Task: estimate the rev-vdW-DF2 result for HCOOH* on Ru(0001).
Answer: minimum adsorbate–surface O–Ru distance 2.17 Å, maximum O-C bond length within the adsorbate 1.31 Å, intra-adsorbate C–H bond length 1.10 Å and intra-adsorbate O–H bond length 1.02 Å